DFT results

1. orthorhombic NiAg (Pmma): HISS magnetization M 0.49 Bohr magnetons per atom
2. WS2 (P-6m2), +0.75% biaxial strain in the (0001) plane: HSE06+D3 out-of-plane strain normal to (0001) -0.337 %
3. monoclinic C₄H₉N₇ (P2₁/m), under an applied pressure of 2 GPa: HSE06+D3(BJ) calculated E_g (direct) 6.412 eV, directionally averaged hole effective mass (harmonic mean) 4.461 m0
4. monoclinic Nb₂TaW₆ (C2/m): r2SCAN atomic volume 16.5 A^3/atom